Computed values

Q: What does scalar-relativistic CCSD(T) give for an isolated pair of neutral Lu and Re atoms (lowest electronic state found, head-on collision, by centre-of-mass energy) (remark: not checked against measurements; lacks spin-orbit coupling, which matters here)?
A: The r_min(E = 10 eV) is 1.630 angstrom, the r_min(E = 30 eV) is 1.426 angstrom and the r_min(E = 100 eV) is 1.188 angstrom.

Q: What does scalar-relativistic Hartree-Fock give for an isolated neutral La–Re atom pair (b = 0 trajectory on the lowest electronic state found, as a function of relative translational energy) (remark: not checked against measurements)?
A: The r_min(E = 1000 eV) is 0.765 angstrom and the r_min(E = 3000 eV) is 0.564 angstrom.

Task: estimate the scalar-relativistic LDA result for an isolated neutral La–Pb atom pair (b = 0 trajectory on the lowest electronic state found, as a function of relative translational energy) (remark: not checked against measurements).
Answer: r_min(E = 300 eV) 1.051 angstrom, r_min(E = 1000 eV) 0.789 angstrom and r_min(E = 3000 eV) 0.581 angstrom

Q: What does scalar-relativistic CCSD(T) give for an isolated neutral Si–W atom pair (b = 0 trajectory on the lowest electronic state found, as a function of relative translational energy) (remark: not checked against measurements; lacks spin-orbit coupling, which matters here; a point of its curve is missing)?
A: The r_min(E = 1 eV) is 1.756 angstrom and the r_min(E = 3 eV) is 1.683 angstrom.